Computed values

Calculations on Zn2CdMgS4 (space group No. 6) with GLLB-SC yield a conduction-band effective mass of 0.22 m_e.
With GGA-PBEsol, we obtain for Ga2CdMgSc2O8 (space group No. 6) a conduction-band effective mass of 0.36 m_e.
Calculations on Hg3Pb3Se2Te4 (space group No. 156) with PBE+D3(BJ) (remark: doubtful: the gap is so narrow that the bands may be inverted) yield a conduction-band effective mass of 0.06 m_e.
Calculations on MoWSe4 (space group No. 187) with r2SCAN+rVV10 yield a conduction-band effective mass of 0.55 m_e.
Calculations on In2ClBr (space group No. 38) with r²SCAN yield a conduction-band effective mass of 0.23 m_e.
Calculations on CsH2SbO4 (space group P21) (-0.75% biaxial strain in the (001) plane) with PBE+D3 yield a conduction-band effective mass of 0.63 m_e.
With GGA-PBEsol, we obtain for HfTi3O8 (space group C222) (-3% biaxial strain in the (001) plane, other dimensions held) a conduction-band effective mass of 0.59 m_e.
With GFN1-xTB (tight binding), we obtain for HfSi4C5 (space group No. 82) a conduction-band effective mass of 2.88 m_e.
Calculations on AgBr (space group No. 225) (at the lattice parameters of AgCl) with GFN1-xTB (tight binding) yield a conduction-band effective mass of 0.43 m_e. As measured, unstrained AgBr (Fm-3m) has an electron mass of 0.287 m_e (polaron).
Calculations on theta-Al2O3 (space group C2/m) (-1.6% uniaxial strain along [010]) with BLYP+D3(BJ) yield a conduction-band effective mass of 0.43 m_e.
Calculations on Zn4S2SeTe (space group No. 25) with TPSS yield a conduction-band effective mass of 0.13 m_e.
Calculations on AlGaInP3 (space group No. 156) (-2% biaxial strain parallel to (0001)) with GGA-PBE yield a conduction-band effective mass of 0.36 m_e.
With GGA-PBEsol, we obtain for GeSi15 (space group No. 38) (+1.5% equibiaxial strain in (010), other strain components zero) (remark: doubtful) a conduction-band effective mass of 0.45 m_e.
With GGA-PBEsol, we obtain for MoHfO5 (space group No. 31) a conduction-band effective mass of 1.02 m_e.
With vdW-DF-C09, we obtain for SnPbTl2IBr5 (space group No. 47) a conduction-band effective mass of 0.12 m_e.
With DFT-LDA, we obtain for CdPb3S4 (space group No. 166) (+2% biaxial strain parallel to (0001)) a conduction-band effective mass of 0.15 m_e.
With rVV10, we obtain for GeBi3SbTe7 (space group No. 156) a conduction-band effective mass of 0.11 m_e.
Calculations on In3ScN4 (space group No. 8) with GGA-PBE yield a conduction-band effective mass of 0.12 m_e.
With GGA-PBEsol, we obtain for ZnCdTe2 (space group No. 115) a conduction-band effective mass of 0.07 m_e.
With GGA-PBEsol, we obtain for SnSi4C5 (space group R3m) (+1.2% biaxial strain in the (11-20) plane) a conduction-band effective mass of 0.37 m_e.
Calculations on PbMg4SiO8 (space group No. 216) (+1% biaxial strain parallel to (111)) with GGA-PBE yield a conduction-band effective mass of 0.26 m_e.
Calculations on CdHg2Zn2S5 (space group Imm2) (-0.75% biaxial strain in the (010) plane) with GGA-PBE yield a conduction-band effective mass of 0.08 m_e.
With GLLB-SC, we obtain for SnSiO4 (space group No. 65) a conduction-band effective mass of 0.33 m_e.
Calculations on AgSeVO5 (space group No. 57) (-1.5% biaxial strain parallel to (100)) with GGA-PBEsol (remark: doubtful) yield a conduction-band effective mass of 0.85 m_e.
With GGA-PBEsol, we obtain for CdCsF2I (space group No. 47) (-1% biaxial strain parallel to (001)) a conduction-band effective mass of 0.35 m_e.
With r2SCAN+D3(BJ), we obtain for MgSnO2 (space group Imma) (-3.6% uniaxial strain along [010], other dimensions held) (remark: doubtful) a conduction-band effective mass of 0.92 m_e.
Calculations on ZnCd3S4 (space group No. 8) (-2.4% [100] uniaxial strain) with GGA-PBEsol yield a conduction-band effective mass of 0.13 m_e.
With GGA-PBEsol, we obtain for NbTaMgO6 (space group No. 113) (+3% biaxial strain parallel to (100)) (remark: doubtful: the k-points may have missed a band edge, or a crossing of bands) a conduction-band effective mass of 1.27 m_e.
Calculations on KNaCl2 (space group P-3m1) (+1.5% biaxial strain in the (0001) plane) with DFT-LDA yield a conduction-band effective mass of 0.40 m_e.
Calculations on BiAgI4 (space group No. 74) (strained +3% in shear between [100] and [001]) with GGA-PBE (remark: doubtful) yield a conduction-band effective mass of 0.41 m_e.
With GLLB-SC, we obtain for B2NP (space group No. 187) a conduction-band effective mass of 0.24 m_e.
Calculations on CO2 (space group No. 5) (-1.5% biaxial strain parallel to (001)) with GGA-PBEsol (remark: doubtful) yield a conduction-band effective mass of 1.67 m_e.